Computed values

According to PBEsol, neutral Se on the S site (site 2 of 4) in monoclinic Zn$_{2}$SSe (space group Cm, #8) (32-atom cell, from the pure elements) (remark: doubtful: it relaxed to a cell whose proportions differ from the given one's by over 8%) has a formation energy of 0.3 eV.